Simulation summary

| Formula | Case | experiment | Method | CBM effective mass [m_e] |
|---|---|---|---|---|
| α-HgS | at 0.5 GPa | HgS (zinc blende, F-43m) at ambient pressure: electron mass = 0.05 m_e | optPBE-vdW | 0.73 |